Computed values

At the r²SCAN+rVV10 level, RuO4 adsorbed on bare Ru(0001) slab (surface cell area 1.01 nm²) (remark: a lower, reacted state exists) shows a nearest molecule-to-surface Ru-Ru distance of 2.78 Å.